Q: What does HSE06 hybrid DFT give for cubic PtMn3(111) (Pm-3m) (4.1 Å thick film)?
A: The electronic DOS in a window of about ±0.2 eV centered on the Fermi energy is 0.580 states/eV per atom and the spin polarization near the Fermi level is -28.39 %.

Task: estimate the MS-PBEl result for tetragonal Cu2NiMo(110) (P4mm) (5.5 Å thick film) (remark: doubtful).
Answer: electronic DOS in a window of about ±0.2 eV centered on the Fermi energy 0.958 states/eV per atom

Q: What does HSE06 hybrid DFT give for tetragonal W2VSi6(110) (I4/mmm) (9.0 Å thick film)?
A: The electronic DOS in a window of about ±0.2 eV centered on the Fermi energy is 0.439 states/eV per atom.

Task: estimate the DFT (PBEsol) result for tetragonal CoCrV4(110) (P4/mmm) (8.2 Å thick film).
Answer: electronic DOS in a window of about ±0.2 eV centered on the Fermi energy 1.246 states/eV per atom

Q: What does HSE06 hybrid DFT give for monoclinic Sn3Ag8(100) (C2/m) (13.6 Å thick film)?
A: The electronic DOS in a window of about ±0.2 eV centered on the Fermi energy is 0.257 states/eV per atom.

Task: estimate the r2SCAN meta-GGA result for the (110) surface of Sr3In4Ge2 (C2/m) (4.3 Å film).
Answer: electronic DOS in a window of about ±0.2 eV centered on the Fermi energy 0.547 states/eV per atom

Task: estimate the DFT-LDA result for hexagonal GaNi2Y(10-10) (P6_3/mmc) (10.6 Å thick film) (remark: doubtful).
Answer: electronic DOS in a window of about ±0.2 eV centered on the Fermi energy 0.743 states/eV per atom

Q: What does HSE06 hybrid DFT give for monoclinic Ga2In3Mg4(100) (C2/m) (9.2 Å thick film) (remark: doubtful)?
A: The electronic DOS in a window of about ±0.2 eV centered on the Fermi energy is 0.420 states/eV per atom.

Q: What does rev-vdW-DF2 give for a (010) film of Hf2ZrIn3 (about 13 Å thick ({110} on the underlying tetragonal axes))?
A: The electronic DOS in a window of about ±0.2 eV centered on the Fermi energy is 0.690 states/eV per atom.

Q: What does HSE06 hybrid DFT give for the (111) surface of Ni2B (Fm-3m) (8.3 Å film)?
A: The electronic DOS in a window of about ±0.2 eV centered on the Fermi energy is 0.122 states/eV per atom.

Q: What does r2SCAN meta-GGA give for the (001) surface of Nb3CN2 (Immm) (9.4 Å film)?
A: The electronic DOS in a window of about ±0.2 eV centered on the Fermi energy is 0.454 states/eV per atom.

Q: What does r²SCAN+rVV10 give for tetragonal ZnCo2Si(110) (P4/mmm) (3.8 Å thick film)?
A: The electronic DOS in a window of about ±0.2 eV centered on the Fermi energy is 1.175 states/eV per atom.

Task: estimate the r2SCAN meta-GGA result for triclinic ordered Mg2In2.5Ga0.5 (P-1).
Answer: electronic DOS in a window of about ±0.2 eV centered on the Fermi energy 0.343 states/eV per atom

Q: What does HSE06 hybrid DFT give for hexagonal Zn2Sc(10-10) (P6_3/mmc) (4.5 Å thick film)?
A: The electronic DOS in a window of about ±0.2 eV centered on the Fermi energy is 0.548 states/eV per atom.

Q: What does r²SCAN+SOC give for the (10-10) surface of YPtSn (P-62m) (6.4 Å film) (remark: doubtful)?
A: The electronic DOS in a window of about ±0.2 eV centered on the Fermi energy is 0.604 states/eV per atom.

Task: estimate the r2SCAN meta-GGA result for hexagonal Al3Zn4(0001) (P6_3/m) (6.9 Å thick film).
Answer: electronic DOS in a window of about ±0.2 eV centered on the Fermi energy 0.453 states/eV per atom

Task: estimate the r2SCAN meta-GGA result for a thin film exposing the (010) face of AlNiPt2Co2 (thickness t ≈ 7 Å (ordered-cell indices), Fe substitution at the outermost Al sites).
Answer: electronic DOS in a window of about ±0.2 eV centered on the Fermi energy 0.724 states/eV per atom, spin polarization near the Fermi level -56.88 % and maximum atom-resolved spin moment 3.282 μ_B

Task: estimate the DFT (PBEsol) result for a thin film exposing the (110) face of Ti2CO (thickness ≈ 8 Å).
Answer: electronic DOS in a window of about ±0.2 eV centered on the Fermi energy 0.480 states/eV per atom

Q: What does r2SCAN meta-GGA give for cubic In2Sc6N(111) (Fm-3m) (5.1 Å thick film)?
A: The electronic DOS in a window of about ±0.2 eV centered on the Fermi energy is 1.360 states/eV per atom.

Task: estimate the r²SCAN+rVV10 result for orthorhombic ordered Ge0.4Si0.6C (Imm2).
Answer: electronic DOS in a window of about ±0.2 eV centered on the Fermi energy 0.130 states/eV per atom

Task: estimate the DFT-LDA result for hexagonal Al3CuY3Si2(10-10) (P-62m) (11.9 Å thick film) (remark: doubtful).
Answer: electronic DOS in a window of about ±0.2 eV centered on the Fermi energy 0.501 states/eV per atom

Task: estimate the r²SCAN+SOC result for trigonal AlLaSi2 (P-3m1).
Answer: electronic DOS in a window of about ±0.2 eV centered on the Fermi energy 0.290 states/eV per atom

Task: estimate the HSE06 hybrid DFT result for orthorhombic Ni3La3Ge2(110) (Cmcm) (7.8 Å thick film).
Answer: electronic DOS in a window of about ±0.2 eV centered on the Fermi energy 0.424 states/eV per atom

Task: estimate the r2SCAN meta-GGA result for orthorhombic Pd3Sr2(110) (Cmce) (9.7 Å thick film).
Answer: electronic DOS in a window of about ±0.2 eV centered on the Fermi energy 0.366 states/eV per atom

Q: What does WC give for orthorhombic InAg2Au3(100) (Pmmn) (9.6 Å thick film)?
A: The electronic DOS in a window of about ±0.2 eV centered on the Fermi energy is 0.319 states/eV per atom.

Task: estimate the HISS result for hexagonal Au3Rh2Y3(10-10) (P-62m) (12.3 Å thick film).
Answer: electronic DOS in a window of about ±0.2 eV centered on the Fermi energy 0.375 states/eV per atom

Task: estimate the r2SCAN meta-GGA result for tetragonal Rh2LaSbAs(100) (P4/nmm) (8.8 Å thick film).
Answer: electronic DOS in a window of about ±0.2 eV centered on the Fermi energy 0.534 states/eV per atom

Task: estimate the DFT (PBEsol) result for a thin film exposing the (010) face of PtCs4O4 (~13 Å thick, indexed on the ordered crystal's axes).
Answer: electronic DOS in a window of about ±0.2 eV centered on the Fermi energy 1.222 states/eV per atom

Q: What does optB88-vdW give for a thin film exposing the (100) face of Al3ZnBa (~13 Å thick, outermost Zn replaced by Cd) (remark: doubtful)?
A: The electronic DOS in a window of about ±0.2 eV centered on the Fermi energy is 0.436 states/eV per atom.

Task: estimate the r²SCAN+rVV10 result for a 2D form of tetragonal Ta3Te2 (I4/mmm) (2-layer stack).
Answer: electronic DOS in a window of about ±0.2 eV centered on the Fermi energy 0.455 states/eV per atom

Task: estimate the BEEF-vdW result for rhombohedral Au2Ti2C(10-11) (R-3m) (10.5 Å thick film).
Answer: electronic DOS in a window of about ±0.2 eV centered on the Fermi energy 0.581 states/eV per atom

Q: What does r2SCAN meta-GGA give for tetragonal PdTa(110) (P4/mmm) (5.9 Å thick film)?
A: The electronic DOS in a window of about ±0.2 eV centered on the Fermi energy is 0.712 states/eV per atom.